First-principles data

HSE06 predicts that Ga on Si's site next to interstitial Fe in diamond cubic Si (Fd-3m) (charge +1, spin 2, about Cs symmetry, nucleus: Si with 4 Si at 2.36 to 2.42 Å and 1 Fe at 2.72 Å, 2.72 Å from the atom with the most spin) has a spin-up minus spin-down electron count in the atom's Voronoi cell of 0.036 electrons, an atomic s spin population ρs (PAW sphere) of 0.003 electrons, an integrated p spin density inside the atomic PAW sphere of 0.017 electrons and a d-orbital spin population in the atom's PAW sphere of 0.001 electrons.